Simulation summary

Compound, Space group, Theory, Result
Y4CuIn3, P4/mmm, r2SCAN meta-GGA, electron occupation of the 4d subshell per yttrium atom 2.1; normalized first moment of the occupied Y 4d projected density of states about E_F -1.97 eV; electron occupation of the 3d subshell per copper atom 9.7; normalized first moment of the occupied Cu 3d projected density of states about E_F -3.14 eV; electron occupation of the 5s subshell per indium atom 1.2; normalized first moment of the occupied In 5s projected density of states about E_F -5.83 eV
Zr2Rh, Pnma, r2SCAN meta-GGA, electron occupation of the 4d subshell per zirconium atom 3.0; normalized first moment of the occupied Zr 4d projected density of states about E_F -2.10 eV; electron occupation of the 4d subshell per rhodium atom 8.2; normalized first moment of the occupied Rh 4d projected density of states about E_F -3.22 eV
Zr6GaBi2, P-62m, r2SCAN meta-GGA, electron occupation of the 6s subshell per bismuth atom 1.6; normalized first moment of the occupied Bi 6s projected density of states about E_F -11.77 eV; electron occupation of the 6p subshell per bismuth atom 3.6; normalized first moment of the occupied Bi 6p projected density of states about E_F -3.50 eV
Zr2CoGa3, P6_3/mmc, r2SCAN meta-GGA, electron occupation of the 4p subshell per gallium atom 2.4; normalized first moment of the occupied Ga 4p projected density of states about E_F -3.52 eV